Simulation summary

surface reaction CH2NH_ads → CHNH_ads + H_ads on CoSi(100), Co/Si termination by optB88-vdW//rev-vdW-DF2 (remark: not checked against measurements) => ΔEr (each adsorbed species calculated separately) 0.51 eV
SiCl3CH3* dissociation into CH3* and SiCl3* on Mo(110) by optB88-vdW//rev-vdW-DF2 (remark: not checked against measurements) => ΔEr (each adsorbed species calculated separately) -1.47 eV
*Si3H8 → *SiH3SiH2 + *SiH3 on NiSi(111) (Ni/Si-terminated, Si precoverage 2.6 nm⁻²), supercell area of 1.16 nm² by RPBE//rev-vdW-DF2 (remark: not checked against measurements) => ΔEr (each adsorbed species calculated separately) -0.97 eV
a-Si3N4 slab terminated by NH2 (4.3 nm⁻²) and NH (4.3 nm⁻²), reaction AcOH → OAc* + H* (by O-H scission, opening one of the surface's Si-N bonds; AcOH = acetic acid), surface cell area 1.16 nm² by rev-vdW-DF2//r2SCAN+rVV10 (remark: not checked against measurements; its edge-sharing tetrahedra may be unusually reactive; one patch of a glass that a learned potential made; the slab has a lower form) => energy of the adsorbed products relative to the separated reactants -1.13 eV
dissociation of adsorbed SiF2N(CH3)2 into adsorbed N(CH3)2 and SiF2 on the Si-terminated (112) surface of tetragonal WSi2 by optB88-vdW//rev-vdW-DF2 (remark: not checked against measurements) => ΔEr (each adsorbed species calculated separately) 0.41 eV
surface reaction CH3N(CH)CH2_ads → CH3N(CH)CH_ads + H_ads on RhAl(110), Al/Rh termination by r2SCAN+rVV10//rev-vdW-DF2 (remark: not checked against measurements) => ΔEr (each adsorbed species calculated separately) 0.26 eV
α-cristobalite SiO2(101) with 4.9 single silanols per nm², reaction O-Hf(OEt)3* → O-HfH(OEt)2* + MeCH=O (β-hydride elimination; following O-H* + Hf(OEt)4 → O-Hf(OEt)3* + EtOH; the grafted Hf is bonded to one O and one OH of the surface), 1.63 nm² cell by r2SCAN+rVV10 (remark: not checked against measurements) => reaction energy including product desorption 2.88 eV, ΔE_rxn (adsorbed products, before desorption) 1.93 eV, energy cost of desorbing the gaseous product from the surface 0.95 eV
ring opening of cyclic C6* to a C6* chain on the Ir(111) surface, chain-C6: a chain of bare carbon atoms, ring-C6: a ring of bare carbon atoms by rev-vdW-DF2 (remark: not checked against measurements) => ΔEr (each adsorbed species calculated separately) 0.16 eV